{"compound": "ScTa5", "space_group": "C2/m", "method": "MACE-MPA-0 (machine-learned potential)", "remark": "without LO-TO splitting", "highest phonon wavenumber at q = 0 (without LO–TO splitting) [cm-1]": 139}
{"compound": "KGaGeO4", "space_group": "I-4", "method": "PBEsol+D3(BJ)", "remark": "without LO-TO splitting", "highest phonon wavenumber at q = 0 (without LO–TO splitting) [cm-1]": 795}
{"compound": "Ga4InAsPSb3", "space_group": "P1, No. 1", "method": "MACE-MPA-0 (machine-learned potential)", "remark": "without LO-TO splitting", "highest phonon wavenumber at q = 0 (without LO–TO splitting) [cm-1]": 323}
{"compound": "Sn2CaKO6", "space_group": "Cmmm, No. 65", "method": "SevenNet-0 (machine-learned potential)", "remark": "without LO-TO splitting", "highest phonon wavenumber at q = 0 (without LO–TO splitting) [cm-1]": 607}
{"compound": "Pt2Co4Fe2Mn", "space_group": "P3m1, No. 156", "method": "PET-OMat-S (machine-learned potential)", "remark": "without LO-TO splitting", "highest phonon wavenumber at q = 0 (without LO–TO splitting) [cm-1]": 266}
{"compound": "Hg4ZnS2Se3", "space_group": "Imm2, No. 44", "method": "Stillinger-Weber (force field)", "remark": "without LO-TO splitting", "highest phonon wavenumber at q = 0 (without LO–TO splitting) [cm-1]": 344}
{"compound": "Sn4ReCr3W4", "space_group": "Amm2, No. 38", "method": "PET-OMat-S (machine-learned potential)", "remark": "without LO-TO splitting", "highest phonon wavenumber at q = 0 (without LO–TO splitting) [cm-1]": 279}
{"compound": "Sn4MgS5", "space_group": "I4/m, No. 87", "method": "MACE-MPA-0 (machine-learned potential)", "remark": "without LO-TO splitting", "highest phonon wavenumber at q = 0 (without LO–TO splitting) [cm-1]": 231}
{"compound": "Hg2Pb3S3Te2", "space_group": "I-4m2, No. 119", "method": "PET-MAD-S 1.6 (machine-learned potential)", "remark": "without LO-TO splitting", "highest phonon wavenumber at q = 0 (without LO–TO splitting) [cm-1]": 233}
{"compound": "NbBa2O4", "space_group": "I4/mmm, No. 139", "method": "DFT (PBEsol)", "remark": "without LO-TO splitting", "highest phonon wavenumber at q = 0 (without LO–TO splitting) [cm-1]": 534}
{"compound": "BiSnAu2", "space_group": "Pmmn, No. 59", "method": "PET-OMat-S (machine-learned potential)", "remark": "without LO-TO splitting", "highest phonon wavenumber at q = 0 (without LO–TO splitting) [cm-1]": 158}
{"compound": "Sc2Ag2Cu2InSn", "space_group": "P-4m2", "method": "PET-MAD-S 1.6 (machine-learned potential)", "remark": "without LO-TO splitting", "highest phonon wavenumber at q = 0 (without LO–TO splitting) [cm-1]": 226}
{"compound": "C3H5N5", "space_group": "P21/c", "system": "at 1 GPa", "method": "HSE06+D3(BJ)", "remark": "without LO-TO splitting", "highest phonon wavenumber at q = 0 (without LO–TO splitting) [cm-1]": 3329}
{"compound": "CoPtZrSi2", "space_group": "F222", "method": "PET-OMat-S (machine-learned potential)", "remark": "without LO-TO splitting", "highest phonon wavenumber at q = 0 (without LO–TO splitting) [cm-1]": 511}
{"compound": "Zr4Mg2CN", "space_group": "P-3m1, No. 164", "method": "PET-OMAD-S (machine-learned potential)", "remark": "without LO-TO splitting", "highest phonon wavenumber at q = 0 (without LO–TO splitting) [cm-1]": 586}
{"compound": "tin tetrafluoride (SnF4)", "space_group": "C2/c, No. 15", "system": "under 1 GPa", "method": "rVV10", "remark": "without LO-TO splitting", "highest phonon wavenumber at q = 0 (without LO–TO splitting) [cm-1]": 502}